Calculated properties

Crystal & Space group & Method & Remark & Energy of mixing ΔE_mix (reference states: Cd2SnO4 and Cd2SiO4, both in space group Pbam) [meV per atom] \\
\hline
monoclinic Cd4SnSiO8 & P2/m & PBEsol & doubtful: the cell and its end members may not have kept one structure & 23.50 \\